Relaxed structures from a DFT study of an α-In2Se3-type monolayer of In2O3

They can include metastable forms, forms that only their symmetry keeps from distorting, and reference structures, such as a clean host or a free molecule. Many lattices were held, and may come from another functional.

A free-standing sheet (2 In and 3 O atoms), loosely relaxed in r2SCAN+rVV10 with the lattice free:
5
Lattice="2.9281 -1.6905 0 2.9281 1.6905 0 0 0 20" pbc="T T F"
O 0 0 7.589
In 1.952 0 8.324
O 1.952 0 10.323
In 3.904 0 11.658
O 0 0 12.411

A free-standing sheet (2 In and 3 O atoms), relaxed in r2SCAN+rVV10 with the lattice free:
5
Lattice="2.9248 -1.6886 0 2.9248 1.6886 0 0 0 19" pbc="T T F"
O 0 0 7.082
In 1.95 0 7.823
O 1.95 0 9.824
In 3.9 0 11.158
O 0 0 11.917

A free-standing sheet (2 In and 3 O atoms), relaxed in r2SCAN+rVV10:
5
Lattice="2.9248 -1.6886 0 2.9248 1.6886 0 0 0 19" pbc="T T F"
O 2.916 1.656 7.09
In 1.941 -0.035 7.83
O 1.956 0.022 9.83
In 3.906 0.023 11.165
O 2.931 -1.666 11.923

A free-standing sheet (2 In and 3 O atoms), relaxed in r2SCAN+rVV10:
5
Lattice="2.9248 -1.6886 0 2.9248 1.6886 0 0 0 19" pbc="T T F"
O 2.34 0 7.084
In 4.29 0 7.824
O 4.29 0 9.824
In 2.34 0 11.158
O 0.39 0 11.916

A free-standing sheet (2 In and 3 O atoms), relaxed in r2SCAN+rVV10 with the lattice free:
5
Lattice="2.8789 -1.6628 0 2.8789 1.6628 0 0 0 19" pbc="T T F"
O 4.607 0 7.258
In 0.769 0 8.034
O 2.687 0 9.5
In 4.605 0 10.966
O 0.767 0 11.742

A free-standing sheet (2 In and 3 O atoms), relaxed in r2SCAN+rVV10 with the lattice free:
5
Lattice="2.9256 -1.6891 0 2.9256 1.6891 0 0 0 19" pbc="T T F"
O 2.341 0 7.085
In 4.291 0 7.824
O 4.291 0 9.824
In 2.341 0 11.157
O 0.39 0 11.915

A free-standing sheet (2 In and 3 O atoms), relaxed in r2SCAN+rVV10 while held at one point of the path of reversal:
5
Lattice="2.9248 -1.6886 0 2.9248 1.6886 0 0 0 19" pbc="T T F"
O 4.679 -0.001 7.312
In 0.779 -0.001 8.054
O 2.731 -0.001 9.505
In 4.68 0.001 10.955
O 0.78 0.001 11.696

A free-standing sheet (2 In and 3 O atoms), relaxed in r2SCAN with the lattice free:
5
Lattice="2.9326 -1.6932 0 2.9326 1.6932 0 0 0 19" pbc="T T F"
O 0 0 7.086
In 1.955 0 7.82
O 1.955 0 9.823
In 3.91 0 11.161
O 0 0 11.915

A free-standing sheet (2 In and 3 O atoms), relaxed in r2SCAN:
5
Lattice="2.9326 -1.6932 0 2.9326 1.6932 0 0 0 19" pbc="T T F"
O 0.004 -0.002 7.092
In 1.959 -0.003 7.826
O 1.952 0.002 9.829
In 3.908 0.001 11.167
O 2.93 -1.692 11.92

A free-standing sheet (2 In and 3 O atoms), relaxed in r2SCAN:
5
Lattice="2.9326 -1.6932 0 2.9326 1.6932 0 0 0 19" pbc="T T F"
O 2.346 0 7.087
In 4.301 0 7.821
O 4.301 0 9.823
In 2.346 0 11.159
O 0.391 0 11.913

A free-standing sheet (2 In and 3 O atoms), relaxed in r2SCAN with the lattice free:
5
Lattice="2.8847 -1.6669 0 2.8847 1.6669 0 0 0 19" pbc="T T F"
O 4.618 0 7.258
In 0.772 0 8.03
O 2.693 0 9.5
In 4.613 0 10.97
O 0.767 0 11.742

A free-standing sheet (2 In and 3 O atoms), relaxed in r2SCAN with the lattice free:
5
Lattice="2.9336 -1.6937 0 2.9336 1.6937 0 0 0 19" pbc="T T F"
O 2.347 0 7.088
In 4.303 0 7.821
O 4.303 0 9.823
In 2.347 0 11.159
O 0.391 0 11.912

A free-standing sheet (2 In and 3 O atoms), relaxed in r2SCAN:
5
Lattice="2.9326 -1.6932 0 2.9326 1.6932 0 0 0 19" pbc="T T F"
O 4.692 0 7.309
In 0.782 0 8.046
O 2.738 0 9.5
In 4.692 0 10.954
O 0.782 0 11.691

A free-standing sheet (2 In and 3 O atoms), relaxed in r2SCAN while held at one point of the path of reversal:
5
Lattice="2.9326 -1.6932 0 2.9326 1.6932 0 0 0 19" pbc="T T F"
O 4.691 -0.001 7.313
In 0.781 -0.002 8.05
O 2.739 -0.001 9.505
In 4.693 0.002 10.959
O 0.782 0.002 11.696

A free-standing sheet (2 In and 3 O atoms), relaxed in PBEsol with the lattice free:
5
Lattice="2.9261 -1.6894 0 2.9261 1.6894 0 0 0 19" pbc="T T F"
O 0 0 7.073
In 1.951 0 7.824
O 1.951 0 9.831
In 3.901 0 11.151
O 0 0 11.925

A free-standing sheet (2 In and 3 O atoms), relaxed in PBEsol:
5
Lattice="2.9261 -1.6894 0 2.9261 1.6894 0 0 0 19" pbc="T T F"
O 0.003 -0.001 7.08
In 1.953 -0.001 7.831
O 1.949 0.001 9.838
In 3.9 0 11.158
O 5.85 0.001 11.932

A free-standing sheet (2 In and 3 O atoms), relaxed in PBEsol:
5
Lattice="2.9261 -1.6894 0 2.9261 1.6894 0 0 0 19" pbc="T T F"
O 2.341 0 7.074
In 4.292 0 7.826
O 4.292 0 9.832
In 2.341 0 11.151
O 0.39 0 11.926

A free-standing sheet (2 In and 3 O atoms), relaxed in PBEsol with the lattice free:
5
Lattice="2.8815 -1.6624 0 2.8815 1.6624 0 0 0 19" pbc="T T F"
O 4.608 0 7.247
In 0.766 0 8.036
O 2.69 0 9.5
In 4.613 0 10.964
O 0.77 0 11.753

A free-standing sheet (2 In and 3 O atoms), relaxed in PBEsol with the lattice free:
5
Lattice="2.9267 -1.6897 0 2.9267 1.6897 0 0 0 19" pbc="T T F"
O 2.341 0 7.075
In 4.292 0 7.826
O 4.292 0 9.832
In 2.341 0 11.151
O 0.39 0 11.925

A free-standing sheet (2 In and 3 O atoms), relaxed in PBEsol:
5
Lattice="2.9261 -1.6894 0 2.9261 1.6894 0 0 0 19" pbc="T T F"
O 4.682 0 7.298
In 0.78 0 8.052
O 2.731 0 9.5
In 4.682 0 10.948
O 0.781 0 11.702

A free-standing sheet (2 In and 3 O atoms), relaxed in PBEsol while held at one point of the path of reversal:
5
Lattice="2.9261 -1.6894 0 2.9261 1.6894 0 0 0 19" pbc="T T F"
O 4.681 -0.001 7.303
In 0.779 -0.002 8.057
O 2.733 -0.001 9.505
In 4.682 0.002 10.952
O 0.781 0.002 11.706

A free-standing sheet (2 In and 3 O atoms), relaxed in LDA with the lattice free:
5
Lattice="2.903 -1.676 0 2.903 1.676 0 0 0 19" pbc="T T F"
O 0 0 7.103
In 1.935 0 7.839
O 1.935 0 9.831
In 3.871 0 11.136
O 0 0 11.895

A free-standing sheet (2 In and 3 O atoms), relaxed in LDA:
5
Lattice="2.903 -1.676 0 2.903 1.676 0 0 0 19" pbc="T T F"
O 2.906 1.674 7.11
In 1.939 -0.002 7.846
O 1.933 0.002 9.838
In 3.868 0.001 11.143
O 2.901 -1.675 11.902

A free-standing sheet (2 In and 3 O atoms), relaxed in LDA:
5
Lattice="2.903 -1.676 0 2.903 1.676 0 0 0 19" pbc="T T F"
O 2.322 0 7.104
In 4.258 0 7.841
O 4.258 0 9.832
In 2.322 0 11.136
O 0.387 0 11.896

A free-standing sheet (2 In and 3 O atoms), relaxed in LDA with the lattice free:
5
Lattice="2.8611 -1.6502 0 2.8611 1.6502 0 0 0 19" pbc="T T F"
O 4.575 0 7.28
In 0.759 0 8.053
O 2.671 0 9.5
In 4.581 0 10.947
O 0.766 0 11.72

A free-standing sheet (2 In and 3 O atoms), relaxed in LDA with the lattice free:
5
Lattice="2.9035 -1.6763 0 2.9035 1.6763 0 0 0 19" pbc="T T F"
O 2.323 0 7.105
In 4.258 0 7.841
O 4.258 0 9.832
In 2.323 0 11.136
O 0.387 0 11.895

A free-standing sheet (2 In and 3 O atoms), relaxed in LDA:
5
Lattice="2.903 -1.676 0 2.903 1.676 0 0 0 19" pbc="T T F"
O 4.645 0 7.33
In 0.774 0 8.069
O 2.709 0 9.5
In 4.645 0 10.931
O 0.774 0 11.67

A free-standing sheet (2 In and 3 O atoms), relaxed in LDA while held at one point of the path of reversal:
5
Lattice="2.903 -1.676 0 2.903 1.676 0 0 0 19" pbc="T T F"
O 4.643 -0.002 7.335
In 0.773 -0.002 8.074
O 2.711 -0.001 9.504
In 4.646 0.002 10.935
O 0.775 0.002 11.674

A free-standing sheet (4 In and 6 O atoms), loosely relaxed in r2SCAN+rVV10:
10
Lattice="5.8496 -3.3773 0 2.9248 1.6886 0 0 0 19" pbc="T T F"
O 7.606 -1.701 7.306
O 4.703 0 7.305
In 3.727 -1.689 8.048
In 0.783 -0.012 8.047
O 5.644 -1.706 9.499
O 2.765 0.007 9.499
In 7.626 -1.686 10.95
In 4.682 -0.009 10.949
O 3.706 -1.698 11.692
O 0.802 0.003 11.692

A free-standing sheet (2 In and 3 O atoms), loosely relaxed in r2SCAN+rVV10:
5
Lattice="2.9248 -1.6886 0 2.9248 1.6886 0 0 0 19" pbc="T T F"
O 4.698 -0.033 7.307
In 0.798 -0.033 8.049
O 2.75 -0.039 9.499
In 4.699 -0.034 10.948
O 0.799 -0.034 11.691
